InP (indium monophosphide) [F-43m] (pure shear stress on the (001) plane in the [110] direction) was studied in r2SCAN, where its minimum In–P distance at maximum stress among atoms that are neighbors in the unstrained crystal equals 2.48 angstrom and its maximum In–P bond length at peak stress (bonds as defined in the unstrained crystal) equals 2.79 angstrom.